DFT results

Zn(0001) on top of Si3Ge(210) [diamond structure (310)] / r2SCAN+rVV10 with HSE06 band edges (remark: this method failed a lab check: a barrier's change between two metals on one substrate) / Schottky barrier height for electrons: 0.53 eV / Schottky barrier height for holes: 0.29 eV
AlP(110)/CuAlS2(110) heterojunction, fit 2 / r2SCAN+rVV10 with HSE06 band edges (remark: not checked against measurements) / VBO (AlP relative to CuAlS2): 0.29 eV / CBO (AlP relative to CuAlS2): -0.58 eV
Cd(0001) in contact with TiSi(001) / r2SCAN+rVV10 / interfacial work of separation: 1.52 J m-2 / work of adhesion (capped at twice the metal surface energy): 0.92 J m-2 / contact angle θ: 0 ° / interfacial distance: 2.15 Å
Pnma NiSi(001) on F-43m ZnSe(110) / r2SCAN+rVV10 / d_min (film–substrate): 2.32 Å / interfacial dipole: -0.37 eV
InAlP (In content 75%)/InAlP (In content 37.5%) interface, coherently strained to (001)-oriented GaAs / HSE06 + SOC / CBO (In0.375Al0.625P relative to In0.75Al0.25P): -0.126 eV / VBO (In0.75Al0.25P relative to In0.375Al0.625P): 0.265 eV / computed energy gap of In0.75Al0.25P: 2.002 eV / computed energy gap of In0.375Al0.625P: 2.141 eV
Fm-3m Pt(110) on Ia-3 Sc2O3(110) / r2SCAN+rVV10 (remark: this method failed a lab check: work of separation) / interfacial work of separation: 1.66 J m-2
In(101) in contact with SnO2-terminated BaSnO3(001) / r2SCAN+rVV10 / interfacial distance: 2.33 Å
ScB2(0001)/rhombohedral MoS2(0001) interface / r2SCAN+rVV10 (remark: this method failed a lab check: work of separation) / interfacial work of separation: 2.87 J m-2
TiAl(001)/HfSiO4(100) interface / r2SCAN+rVV10 / d_min (film–substrate): 1.93 Å / interfacial dipole: 0.51 eV
LaB6(111)/ZrPtGe(101) interface / r2SCAN+rVV10 / interfacial work of separation: 2.26 J m-2 / d_min (film–substrate): 2.11 Å / contact potential difference Φ(LaB6) − Φ(ZrPtGe): -0.70 eV
Mg2Au on InP(001) / r2SCAN / interfacial energy per unit area (γ_int): 0.34 J m-2
BaAgP(0001)/MoSe2(0001) interface / r2SCAN+rVV10 / interfacial work of separation: 0.63 J m-2 / d_min (film–substrate): 3.27 Å / interfacial dipole: -2.40 eV
Pm-3m MgPd(110) on Fm-3m Ba2MgWO6(110) / r2SCAN+rVV10 (remark: this method failed a lab check: work of separation) / interfacial work of separation: 1.24 J m-2
P4/nmm ZrSiS(001) on Fd-3m Si(100) / r2SCAN+rVV10 (remark: this method failed a lab check: work of separation) / interfacial work of separation: 0.78 J m-2
β-(Al0.25Ga0.75)2O3/β-Al0.25In0.25Ga1.5O3 interface, coherently strained to (−201)-oriented β-Ga2O3 / a dielectric-dependent hybrid + SOC (remark: this method failed a lab check: barrier for holes) / VBO (β-(Al0.25Ga0.75)2O3 relative to β-Al0.25In0.25Ga1.5O3): -0.101 eV
Gd3Si5 deposited on Si(111), with Pt segregated at the interface / r2SCAN / interfacial energy per unit area (γ_int): -0.45 J m-2
rhombohedral InSe(0001)/hexagonal BN(0001) interface / r2SCAN+rVV10 / interfacial work of separation: 0.29 J m-2 / d_min (film–substrate): 3.46 Å / interfacial dipole: 0.23 eV
Re deposited on 6H-SiC(000-1) / r2SCAN / interfacial energy per unit area (γ_int): 1.83 J m-2
VIr3 deposited on InAs(100) / r2SCAN with HSE06 band edges (remark: this method failed its lab check) / Schottky barrier height for electrons: -0.57 eV / Schottky barrier height for holes: 0.82 eV
Bi(0001) in contact with MgF2(101) / r2SCAN+rVV10 with HSE06 band edges / Schottky barrier height for electrons: 2.80 eV
HfO2(011) (Pbca)/Ti(0001) interface / r2SCAN+rVV10 (remark: this method missed its lab check) / bulk static ε_r of the film material along the surface normal: 19.6 / clamped-ion bulk permittivity of the film material in the film thickness direction: 4.79
R-3c AlF3(01-12) on Pnnm RuP2(010) / r2SCAN+rVV10 with HSE06 band edges / VBO (AlF3 relative to RuP2): -5.94 eV / CBO (AlF3 relative to RuP2): 3.76 eV
Fd-3m Si(110) on P-4m2 AlInP2(112) [zincblende (110)], fit 2 / HSE06 (remark: not checked against measurements) / VBO (Si relative to AlInP2): 0.36 eV / CBO (Si relative to AlInP2): -0.69 eV
InAlP (In content 62.5%)/InGaP (In content 50%) interface, coherently strained to (001)-oriented GaAs / HSE06 + SOC / CBO (In0.5Ga0.5P relative to In0.625Al0.375P): -0.115 eV / VBO (In0.625Al0.375P relative to In0.5Ga0.5P): -0.130 eV / computed energy gap of In0.625Al0.375P: 2.185 eV / computed energy gap of In0.5Ga0.5P: 1.940 eV
trigonal Si3N4(10-10)/Pd(110) interface / r2SCAN+rVV10 (remark: this method missed its lab check) / film ε_∞,zz (z along the surface normal): 4.07
Ca2ZnN2(110)/Rb2S3(110) interface / r2SCAN+rVV10 / interfacial work of separation: 0.36 J m-2 / d_min (film–substrate): 2.65 Å / interfacial dipole: 0.86 eV
GaAs/AlAs0.625P0.25Sb0.125 interface, coherently strained to (001)-oriented GaAs / HSE06 + SOC / CBO (AlAs0.625P0.25Sb0.125 relative to GaAs): -0.020 eV / VBO (GaAs relative to AlAs0.625P0.25Sb0.125): 0.388 eV / computed energy gap of GaAs: 1.304 eV / computed energy gap of AlAs0.625P0.25Sb0.125: 1.673 eV
HfSi2 on Ge(001) / r2SCAN / interfacial energy per unit area (γ_int): 0.78 J m-2
I-42d ZnSnAs2(110) on Fd-3m Ge(110) / r2SCAN+rVV10 with HSE06 band edges (remark: not checked against measurements) / VBO (ZnSnAs2 relative to Ge): -0.45 eV / CBO (ZnSnAs2 relative to Ge): -0.48 eV
HgCdTe2(100) [zincblende (110)]/Mg2SiO4(010) interface / r2SCAN+rVV10 / interfacial work of separation: 0.77 J m-2 / d_min (film–substrate): 2.13 Å / interfacial dipole: -0.02 eV
amorphous SiO2/largely crystalline HfO2 with an oxide layer of 75% Mo and 25% Sc / r2SCAN with HSE06's opening (remark: a learned potential made the glass) / computed electronic band gap of the slab model: 3.208 eV
ErMg(100)/Ga2AsP(100) [zincblende (110)] interface / r2SCAN+rVV10 (remark: this method failed a lab check: work of separation) / interfacial work of separation: 2.65 J m-2